Calculated properties

## Y on Hf's site in a stack of monoclinic HfO2(010) between TiN(001) electrodes with 7.5 more O per nm², interface #1, 3.1 Å from the electrode's outermost atomic layer, in the monoclinic phase of HfO2, CN = 7 (O), 9.4×10¹³/cm²
DFT (PBEsol) results
remark: one site in one model; includes a wider rearrangement of the stack; not checked against measurements
formation energy at the electrode's Fermi level (against hcp Y and hcp Hf): 0.58 eV